Calculated properties

Task: estimate the RPBE result for DyFeSi in No. 129 (compare: mixture) (remark: 4f moments left out).
Answer: largest moment on an atom in RPBE 0.00 μB